{"compound": "gas-phase reaction TiCp2Me2 → TiCp2Me + Me", "method": "a collision-limit estimate on PBE0-D3(BJ)", "remark": "not checked against measurements", "log10 of an upper bound on the high-pressure rate constant in s⁻¹ at 200 °C": 1.1, "log10 of an upper bound on the high-pressure rate constant in s⁻¹ at 300 °C": 4.2, "log10 of an upper bound on the high-pressure rate constant in s⁻¹ at 400 °C": 6.4}